## ordered Sc0.25Al0.75N (Cm), gold interstitial (Au_i)
DFT (r2SCAN) results
ΔV_rel(Au_i): 24.3 Å³
difference in total cell magnetic moment (with minus without one interstitial Au atom): 1 Bohr magnetons